Computed values

rhombohedral B2NP (R3m, No. 160) by PET-OMat-S (machine-learned potential) => formation energy per atom -0.31 eV per atom
Hf4Zr2SiGeO16 (P-4m2) by DFT-PBE (remark: doubtful: it includes the strain energy of another functional's geometry) => formation energy per atom -2.96 eV per atom
hexagonal ordered KHgP0.5Sb0.5 (P-6m2, No. 187) by MACE-MPA-0+D3(BJ) (machine-learned potential) => formation energy per atom -0.27 eV per atom
trigonal PtSe2Te2W (P3m1, No. 156) by DFT-PBE (remark: doubtful: it includes the strain energy of another functional's geometry) => formation energy per atom -0.15 eV per atom
trigonal C2PbSi2Sn (P3m1, No. 156) by DFT-r2SCAN (remark: doubtful: it includes the strain energy of another functional's geometry) => formation energy per atom 0.46 eV per atom
orthorhombic As3Ga4N (Cmmm, No. 65) by DFT-PBE => formation energy per atom 0.19 eV per atom
cubic zinc tantalum oxide (Zn2Ta2O7) (Fd-3m, No. 227) by MACE-MPA-0 (machine-learned potential) => formation energy per atom -2.33 eV per atom
monoclinic strontium thulium chromium oxide (SrTmCrO4) (P21/c, No. 14) by PBE+U => formation energy per atom -3.22 eV per atom
hexagonal strontium vanadium oxide (Sr4V2O9) (P63/m, No. 176) by PBE+U => formation energy per atom -2.96 eV per atom
tetragonal gold copper iron phosphide (AuCuFe2P2) (P-4m2, No. 115) by DFT-PBE => formation energy per atom 0.16 eV per atom
trigonal BGaInSb3 (P3m1, No. 156) by DFT-PBEsol => formation energy per atom 0.27 eV per atom
orthorhombic ordered Zr0.5Hf0.5N (Pmmn, No. 59) by DFT-r2SCAN (remark: doubtful: it includes the strain energy of another functional's geometry) => formation energy per atom -1.96 eV per atom
tetragonal ordered PbHf0.5Ti0.5O3 (P4/mmm, No. 123) by DFT-PBEsol => formation energy per atom -2.50 eV per atom
ZrSiO4 (P-3m1) by optB88-vdW => formation energy per atom -2.91 eV per atom; vs observed: ZrSiO4 (zircon, I41/amd): formation enthalpy = -2035.5 kJ/mol, or -3.5161 eV/atom (298 K, drop solution calorimetry)
orthorhombic AgAlOSe (Pmm2, No. 25) by DFT (LDA) (remark: doubtful: it includes the strain energy of another functional's geometry) => formation energy per atom -0.84 eV per atom
orthorhombic intermetallic Fe3Ni5Pt8 (Amm2, No. 38) by rev-vdW-DF2 (remark: doubtful: it includes the strain energy of another functional's geometry) => formation energy per atom -0.13 eV per atom